{"compound": "single interstitial In atom in a-Al2O3", "system": "q = +2, ensemble mean over amorphous models, lowest-energy site in each", "method": "DFT (r2SCAN)", "remark": "this method missed its lab check; a learned potential made the glass", "d_NN of In [Å]": 2.16}
{"compound": "added indium atom in amorphous SiO2 with OH/Si = 1/6", "system": "q = +1, ensemble mean over amorphous models, lowest-energy site in each", "method": "DFT (r2SCAN)", "remark": "this method missed its lab check; the glass is a bond-switching model", "d_NN of In [Å]": 2.57}
{"compound": "Si", "space_group": "Fd-3m, No. 227", "system": "indium on the silicon site at the undissociated screw dislocation, Burgers vector 1/2⟨110⟩, line along ⟨110⟩, core structure: glide set, reconstructed with a double period, one defect per 15.4 Å of line", "method": "DFT (r2SCAN)", "shortest bond length of In at the dislocation core in the -1 charge state [Å]": 2.52, "Löwdin Q(In), core site, charge state -1 [e]": -0.04, "distance from the dislocation core center to the most stable site, q = -1 [Å]": 0.9, "excess Voronoi volume of its most stable site in the clean dislocation core, for charge state -1 [%]": 4.7}
{"compound": "single interstitial In atom in a-Al3O3N", "system": "q = +1, ensemble mean over amorphous models, lowest-energy site in each", "method": "DFT (r2SCAN)", "remark": "this method missed its lab check; a learned potential made the glass", "d_NN of In [Å]": 2.26}
{"compound": "Co", "space_group": "P63/mmc", "system": "In on Co's site at the basal ⟨a⟩ edge dislocation, Burgers vector 1/3⟨11-20⟩, line along ⟨1-100⟩, glide plane (0001), one defect per 8.7 Å of line", "method": "RPBE", "distance between In and its closest neighboring atom at the core [Å]": 2.57, "Loewdin partial charge of the indium atom at the dislocation core [e]": -1.12, "Hirshfeld-projected atomic moment of indium at the dislocation core [μB]": 0.10, "core-centre distance of the minimum-energy site [Å]": 3.1, "excess Voronoi volume of its most stable site in the clean dislocation core [%]": 6.3}
{"compound": "Cu", "space_group": "Fm-3m, No. 225", "system": "substitutional In on the Cu site at the 1/2⟨110⟩ 60° dislocation, slip vector 1/2⟨110⟩ on (111), line sense along ⟨110⟩, one defect per 7.6 Å of dislocation length", "method": "DFT-PBEsol", "bulk value of the shortest In bond length [Å]": 2.58, "Löwdin atomic charge on In (bulk) [e]": -1.48}
{"compound": "Rh", "space_group": "Fm-3m", "system": "In on Rh's site at the 1/2⟨110⟩ edge dislocation, Burgers vector 1/2⟨110⟩, line along ⟨112⟩, glide plane (111), one defect per 9.3 Å of line", "method": "DFT-PBEsol", "distance between In and its closest neighboring atom at the core [Å]": 2.64, "Loewdin partial charge of the indium atom at the dislocation core [e]": -0.62, "core-centre distance of the minimum-energy site [Å]": 3.0, "excess Voronoi volume of its most stable site in the clean dislocation core [%]": 6.7}
{"compound": "extra In atom in organosilicate glass (SiCOH) with one methyl group to each Si", "system": "q = 0, ensemble mean over amorphous models, lowest-energy site in each", "method": "DFT (r2SCAN)", "remark": "this method missed its lab check; the glass is a bond-switching model", "d_NN of In [Å]": 2.79}
{"compound": "an extra In atom in porous organosilicate glass (SiCOH) with two methyl groups to three Si", "system": "charge +1, mean over cells' lowest sites", "method": "DFT (r2SCAN)", "remark": "this method missed its lab check; the glass is a bond-switching model", "d_NN of In [Å]": 2.65}